First-principles data

Crystal & Symmetry & Case & Theory & Result \\
\hline
tetragonal La$_5$Ag$_2$Zn & I4/mcm & - & DFT (r2SCAN) & density of states within about 0.4 eV of the Fermi level 1.093 states/eV per atom \\
hexagonal Zr$_6$MnSi$_2$ & P$\bar{6}$2m & Bi incorporated on the Si sublattice (Bi$_{Si}$), 25% Bi & DFT-PBEsol & density of states within about 0.4 eV of the Fermi level 1.011 states/eV per atom \\
Co5NiS8 & I-4m2 & - & GAM & density of states within about 0.4 eV of the Fermi level 0.724 states/eV per atom \\
trigonal Sr$_3$NbAl$_2$O$_9$ & P$\bar{3}$m1 & La incorporated on the Sr sublattice (La$_{Sr}$) (site 2 of 2), 11.1% La & MS-B86bl & density of states within about 0.4 eV of the Fermi level 0.304 states/eV per atom \\
WAl4 & Cm & In substituting for W (11-fold site), 1 in 9 & OFR2 & density of states within about 0.4 eV of the Fermi level 0.267 states/eV per atom \\
YCuSi & P63/mmc & Sc substituting for Y, 1 in 8 & hybrid DFT (HSE06) & density of states within about 0.4 eV of the Fermi level 0.268 states/eV per atom \\
Mg3Pt12Ge & P4/mmm & - & HISS & density of states within about 0.4 eV of the Fermi level 0.523 states/eV per atom \\
cubic Cu$_7$Zn & Fm$\bar{3}$m & neutral Cu-on-Zn antisite (Cu$_{Zn}$), 32-atom cell & HSE03 & density of states within about 0.4 eV of the Fermi level 0.231 states/eV per atom \\
B2 PdAl & - & - & hybrid DFT (HSE06) & density of states within about 0.4 eV of the Fermi level 0.285 states/eV per atom \\
orthorhombic CaMg$_4$Rh & Pmma & - & DFT-PBEsol & density of states within about 0.4 eV of the Fermi level 0.536 states/eV per atom \\
tetragonal HfZr$_3$N$_4$ & P4/mmm & P incorporated on the N sublattice (P$_{N}$) (next to 6 Zr), 1 in 16 & hybrid DFT (HSE06) & density of states within about 0.4 eV of the Fermi level 0.289 states/eV per atom \\
cubic BaFeAl$_3$ & Pm$\bar{3}$m & Cu incorporated on the Fe sublattice (Cu$_{Fe}$), 1 in 7 & DFT (r2SCAN) & density of states within about 0.4 eV of the Fermi level 0.370 states/eV per atom \\
tetragonal TiAu$_2$Ga & P4/mmm & - & DFT (r2SCAN) & density of states within about 0.4 eV of the Fermi level 0.510 states/eV per atom; spin polarisation near the Fermi level 13.62 %; largest spin moment on one atom 0.761 μB \\
trigonal Co$_9$Ag$_7$ & P3m1 & - & SCAN+rVV10 & density of states within about 0.4 eV of the Fermi level 0.658 states/eV per atom; spin polarisation near the Fermi level -60.17 %; largest spin moment on one atom 2.047 μB \\
tetragonal BaNb$_7$O$_9$ & P4/mmm & - & hybrid DFT (HSE06) & density of states within about 0.4 eV of the Fermi level 0.167 states/eV per atom \\
rhombohedral Pt$_2$Te$_3$ & R$\bar{3}$c & Pb incorporated on the Pt sublattice (Pb$_{Pt}$), 1 in 12 & hybrid DFT (HSE06) & density of states within about 0.4 eV of the Fermi level 0.419 states/eV per atom \\